ZnO (space group P6_3mc) doped with 5.9×10²⁰ cm⁻³ of Tl replacing 1.39% of the Zn atoms, neutral dopants in a periodic supercell, undoped r2SCAN lattice parameters, without SOC; TASK on r²SCAN geometries (remark: not checked against measurements; its carriers are neither clearly free nor bound); computed ε̄_s(maj) − EV of the in-gap Tl s level, majority spin 1.58 eV; computed majority-spin Tl s gap-level bottom above the VBM 1.36 eV; computed top of the spin-majority Tl s states within the gap relative to the valence band maximum 1.64 eV; occupancy of the majority-spin in-gap Tl s level 99 %; Tl weight of the majority-spin Tl s gap level 34 %